We ran HSE06+BSE on C4H5BrN2O [P-1] (under biaxial strain of -3% in the (001) plane, other dimensions fixed) and found that its exciton binding energy (lowest direct state) is 1.470 eV, its optical gap (lowest bright exciton) is 3.915 eV and its BSE refractive index at 589 nm is 1.859.